Crystal & Space group & Functional & Remark & Bulk over shear modulus & Longitudinal sound speed [km/s] & Transverse sound speed [km/s] & Mean sound speed [km/s] & Debye temperature [K] & Minimum lattice thermal conductivity [W/(m K)] \\
\hline
BaIrSbO6 & P312 & r²SCAN & - & 2.52 & 4.76 & 2.42 & 2.72 & 324 & 0.86 \\
Ta2NiB2 & Immm & r²SCAN & metallic, and in good metals electrons carry most of the heat & 1.42 & 6.47 & 3.90 & 4.31 & 577 & 1.6 \\
MnVAsO6 & P-31c & r²SCAN+U & - & 2.16 & 6.73 & 3.60 & 4.03 & 548 & 1.6 \\
FePt2Cu & Pmmm & r²SCAN & metallic, and in good metals electrons carry most of the heat & 2.76 & 4.59 & 2.27 & 2.55 & 317 & 0.89 \\